Calculated properties

crystal & case & method & W-H distance (bond that the reaction breaks) [Å] & W-H Mayer bond order (bond that the reaction breaks) & H-O distance (bond that the reaction breaks) [Å] & H-O Mayer bond order (bond that the reaction breaks) & W-O distance (bond that the reaction forms) [Å] & W-O Mayer bond order (bond that the reaction forms) \\
\hline
reactant complex of the gas-phase protolysis WH2Cp2 + CH3CH2OH → WH(CH3CH2O)Cp2 + H2 & S = 0 & ωB97X-D3(BJ) & 1.71 & 0.87 & 0.98 & 0.92 & 3.70 & 0.00 \\